Simulation summary

ReMoS3Te (P3m1) / HSE06+D3(BJ) / elastic stiffness constant C33: 89.22 GPa / elastic stiffness constant C44: 26.72 GPa / VRH Poisson's ratio: 0.224
Ta2W5 (R-3m) / PBEsol / elastic stiffness constant C33: 439.0 GPa / elastic stiffness constant C44: 136.6 GPa / VRH Poisson's ratio: 0.306 / longitudinal wave velocity of the polycrystalline aggregate: 4.948 km/s / isotropic aggregate VS: 2.615 km/s / θD from the mean sound velocity: 344.3 K
ScVB4 (P6/mmm) / PBEsol / elastic stiffness constant C33: 439.1 GPa / elastic stiffness constant C44: 246.6 GPa / VRH Poisson's ratio: 0.123 / longitudinal wave velocity of the polycrystalline aggregate: 11.33 km/s / isotropic aggregate VS: 7.427 km/s / θD from the mean sound velocity: 1181 K
NiGaGe (P4/nmm) / PBEsol / elastic stiffness constant C33: 261.0 GPa / elastic stiffness constant C44: 63.58 GPa / directionally averaged bare plasma frequency: 5.565 eV / Drude ħω_p (ab-plane component): 5.845 eV / ħω_p,c: 4.956 eV / directionally averaged resistivity–mean free path product: 11.15 10⁻¹⁶ Ω m²
Ba4Zr3O10 (I4/mmm) / PBEsol / elastic stiffness constant C33: 249.1 GPa / elastic stiffness constant C44: 59.45 GPa / VRH Poisson's ratio: 0.269 / longitudinal wave velocity of the polycrystalline aggregate: 6.210 km/s / isotropic aggregate VS: 3.491 km/s / θD from the mean sound velocity: 464.6 K
YAgGa (P-6m2) / PBEsol / elastic stiffness constant C33: 106.8 GPa / elastic stiffness constant C44: 40.80 GPa / Γ-point frequency of the computational cell's topmost phonon branch: 195.7 cm^-1 / directionally averaged bare plasma frequency: 3.615 eV / Drude ħω_p (ab-plane component): 3.384 eV / ħω_p,c: 4.037 eV
Cu4As (I4/m) / SOGGA11 / elastic stiffness constant C33: 165.5 GPa / elastic stiffness constant C44: 39.79 GPa / VRH Poisson's ratio: 0.394 / longitudinal wave velocity of the polycrystalline aggregate: 4.658 km/s / isotropic aggregate VS: 1.948 km/s / θD from the mean sound velocity: 274.9 K
Hf2Ti4CN5 (P3m1) / PBEsol / elastic stiffness constant C33: 499.1 GPa / elastic stiffness constant C44: 212.5 GPa / VRH Poisson's ratio: 0.223 / longitudinal wave velocity of the polycrystalline aggregate: 7.901 km/s / isotropic aggregate VS: 4.718 km/s / θD from the mean sound velocity: 718.1 K
Ca2CdSe2F2 (P-4m2) / PBEsol / elastic stiffness constant C33: 95.78 GPa / elastic stiffness constant C44: 28.12 GPa / VRH Poisson's ratio: 0.292 / longitudinal wave velocity of the polycrystalline aggregate: 4.590 km/s / isotropic aggregate VS: 2.486 km/s / θD from the mean sound velocity: 307.0 K
SrMnIrP2 (I-4m2) / PBEsol / elastic stiffness constant C33: 85.39 GPa / elastic stiffness constant C44: 45.01 GPa / VRH Poisson's ratio: 0.253 / longitudinal wave velocity of the polycrystalline aggregate: 4.701 km/s / isotropic aggregate VS: 2.704 km/s / θD from the mean sound velocity: 346.2 K
ZnNiP (P4/nmm) / HSE06 / elastic stiffness constant C33: 282.1 GPa / elastic stiffness constant C44: 65.58 GPa / VRH Poisson's ratio: 0.306 / longitudinal wave velocity of the polycrystalline aggregate: 5.793 km/s / isotropic aggregate VS: 3.064 km/s / θD from the mean sound velocity: 432.9 K
InPO4 (I-4) / PBEsol / elastic stiffness constant C33: 25.35 GPa / elastic stiffness constant C44: 9.28 GPa / VRH Poisson's ratio: 0.292 / longitudinal wave velocity of the polycrystalline aggregate: 2.933 km/s / isotropic aggregate VS: 1.591 km/s / θD from the mean sound velocity: 204.7 K
YCu4Zn2 (I4/mmm) / PBEsol / elastic stiffness constant C33: 220.7 GPa / elastic stiffness constant C44: 35.71 GPa / VRH Poisson's ratio: 0.333 / longitudinal wave velocity of the polycrystalline aggregate: 4.723 km/s / isotropic aggregate VS: 2.364 km/s / θD from the mean sound velocity: 326.4 K
AlB2-type ScB2 / r2SCAN / elastic stiffness constant C33: 394.6 GPa / elastic stiffness constant C44: 188.2 GPa / VRH Poisson's ratio: 0.116 / longitudinal wave velocity of the polycrystalline aggregate: 11.30 km/s / isotropic aggregate VS: 7.445 km/s / θD from the mean sound velocity: 1123 K [measured: Debye temperature 790 K (calorimetric)]
SrBaNI (P6_3mc) / PBEsol / elastic stiffness constant C33: 82.98 GPa / elastic stiffness constant C44: 21.74 GPa / VRH Poisson's ratio: 0.281 / longitudinal wave velocity of the polycrystalline aggregate: 3.671 km/s / isotropic aggregate VS: 2.025 km/s / θD from the mean sound velocity: 220.6 K
LaCoIrGe2 (I-4m2) / PBEsol / elastic stiffness constant C33: 184.0 GPa / elastic stiffness constant C44: 90.09 GPa / VRH Poisson's ratio: 0.265 / longitudinal wave velocity of the polycrystalline aggregate: 4.821 km/s / isotropic aggregate VS: 2.726 km/s / θD from the mean sound velocity: 347.6 K